According to DFT-HSE06, a substitutional S impurity at the C site (site 2 of 2) in monoclinic Hf8C3N2 in C2/m (1 in 6) (remark: doubtful: it includes the strain energy of another functional's geometry) has a substitution energy of 0.8 eV.
According to DFT-PBEsol, CsLiMgS2 in I-4m2 has an elastic Debye temperature of 272.6 K.
According to DFT-r2SCAN, a (001) slab of orthorhombic NiCoSi in Pnma (14.0 Å film) has a theoretical band gap of 0.0 eV.
At the DFT-PBEsol level, CuSO4 in P-42c shows a lattice constant a of 4.695 Å and a lattice constant c of 7.170 Å.